First-principles data

At the DFT-LDA level, InLa2MgN in P4/mmm shows a density of electronic states g(E) within roughly 0.4 eV on either side of the Fermi level of 0.456 states/eV per atom. At the r2SCAN meta-GGA level, a neutral P vacancy in Zr5Pb3P in P63/mcm (36-atom cell) shows a density of electronic states g(E) within roughly 0.4 eV on either side of the Fermi level of 0.559 states/eV per atom.